Relaxed structures from a DFT study of cleavage through a sheet of S on Cu sites in the (111) plane of Cu (Fm-3m); 6.03 S per nm² or 1 per 3 primitive cells of the plane, neutral cell, cut between atomic planes 2.06 Å apart

They can include metastable forms, forms that only their symmetry keeps from distorting, and reference structures, such as a clean host or a free molecule. Many lattices were held, and may come from another functional. Learned potentials proposed many of the starting structures, and made any amorphous part.

A slab (20 Cu and 1 S atoms), relaxed in r2SCAN with the first 3 atoms held:
21
Lattice="3.7901 -2.1882 0 3.7901 2.1882 0 0 0 24.9" pbc="T T F"
Cu 2.527 -1.459 12.439
Cu 1.263 0.729 12.439
Cu 3.79 0.729 12.439
Cu 1.273 0.716 6.3
Cu 3.8 0.719 6.296
Cu 6.326 0.719 6.296
Cu 3.798 -0.739 8.339
Cu 2.534 1.45 8.339
Cu 5.061 1.452 8.333
Cu 0.008 -0.003 10.387
Cu 2.527 -0.003 10.388
Cu 5.058 -0.002 10.384
Cu 1.263 -0.729 14.481
Cu 3.792 -0.728 14.495
Cu 6.306 -0.732 14.493
Cu 3.784 -2.182 16.51
Cu 2.522 0.01 16.532
Cu 5.052 0.008 16.547
Cu 2.667 -1.425 18.601
Cu 3.715 0.765 18.593
S 1.293 0.157 19.36

A periodic cell of the crystal with a sheet of the guest (Cu20S), relaxed in r2SCAN with its height free:
{"group": "C2/m", "cell": {"a": 4.376, "b": 7.58, "c": 14.644, "beta": 95.72}, "sites": [["Cu", "4h", 0, 0.3336, 0.5], ["Cu", "4i", 0.0715, 0.5, 0.2119], ["Cu", "4i", 0.1427, 0, 0.9292], ["Cu", "4i", 0.2134, 0.5, 0.6477], ["Cu", "8j", 0.0706, 0.1668, 0.2119], ["Cu", "8j", 0.1431, 0.3335, 0.9295], ["Cu", "8j", 0.2166, 0.1677, 0.6474], ["S", "2c", 0, 0, 0.5]]}
